Calculated properties

r²SCAN+rVV10 predicts that La₄Ir₂Se [R3̄m, no. 166] has a density of states at the Fermi level of 0.31 per eV per atom. r2SCAN meta-GGA predicts that Mg₄ZnSn₃ [P4/mmm, no. 123] has a density of states at the Fermi level of 0.36 per eV per atom. r²SCAN+rVV10 predicts that ScBi2 [I4/mmm] has a density of states at the Fermi level of 0.38 per eV per atom. r2SCAN meta-GGA predicts that V₅Cr₄Ga [P4/mmm, no. 123] has a density of states at the Fermi level of 0.72 per eV per atom.